N vacancy with added H near the Si₃N₄/Si(001) interface, distance from interface 1 into the Si: 0.1 Å; HSE06 hybrid DFT (remark: one site in one model; includes a wider rearrangement of the stack; not checked against measurements); binding energy (positive if bound) relative to interstitial H 4.3 Å into the amorphous Si3N4 (Fermi level at the VBM of Si): 0.19 eV; binding energy (positive if bound) relative to interstitial H 4.3 Å into the amorphous Si3N4 (Fermi level at mid-gap of Si): 1.11 eV; binding energy (positive if bound) relative to interstitial H 4.3 Å into the amorphous Si3N4 (Fermi level at the CBM of Si): 1.35 eV